α-Al2O3 (space group R-3c), interstitial W, charge +1, spin 1/2, about Ci symmetry, nucleus: Al with 6 O at 1.83 to 1.98 Å, 3.68 Å from the atom with the most spin, mean of 2 alike by r²SCAN on HSE06 geometries (remark: the sign means little, as η is near 1) => ²⁷Al quadrupolar coupling constant -2.84 MHz